Compound & Space group & System & Method & Remark & Result & measured \\
\hline
MnVB$_8$ & No. 10 & (110) surface plane, 9.8 Å film & PBE & doubtful & specific surface energy 2.07 J m-2 & - \\
WTaS$_4$ & No. 8 & two-dimensional (2D) nanosheet, 2 layers & r2SCAN+D3(BJ)-ATM & - & cleavage energy 0.36 J m-2 & - \\
Pb3Sn2Se2Te3 & C2 & - & PBEsol & - & V/N 30.5 Å3/atom & - \\
Ir$_3$TeSe$_5$ & No. 8 & - & PBE & - & V/N 20.9 Å3/atom & - \\
AlInN$_2$ & No. 6 & - & LDA & - & V/N 12.6 Å3/atom & - \\
GaInS$_2$ & - & two-dimensional (2D) nanosheet & PBEsol & doubtful & VBM depth below vacuum 6.40 eV & - \\
Zn$_3$SnMg$_2$S$_3$Se$_3$ & No. 157 & - & PET-OMAD-S (machine-learned potential) & - & formation energy from the elements -0.76 eV/atom & - \\
InAlO$_3$ & No. 194 & (10-10) surface plane, 11.3 Å film & PBE & doubtful: it includes the strain energy of another functional's geometry & specific surface energy 0.89 J m-2 & - \\
rock-salt BaO & No. 225 & (001) surface plane, 5.5 Å film & r2SCAN & - & calculated minimum vertical band gap 2.457 eV & bulk BaO (NaCl type, Fm-3m): smallest direct gap = 3.98 eV (single crystal, 2 K, direct gap at X point) \\
CoPd & Fd-3m & - & PBE & - & electronic density of states near the Fermi level (within about 0.2 eV) 1.132 states/eV per atom; spin polarisation in the vicinity of the Fermi level -73.27 %; largest on-site spin moment 1.982 μB & CoPd (phase not stated): ordered moment = 2 μB (for Co, neutron diffraction) \\
O3-CoNaO$_2$ & - & (11-20) surface plane, 5.9 Å film & PET-OMAD-S (machine-learned potential) & - & specific surface energy 1.75 J m-2 & - \\
AlScN$_2$ & No. 166 & (11-20) surface plane, 7.6 Å film & PBE & - & VBM depth below vacuum 3.69 eV & - \\